{"formula": "Mn2GeSe4", "sg": "Pnma", "xc": "HSE06", "calculated energy band gap [eV]": 1.4}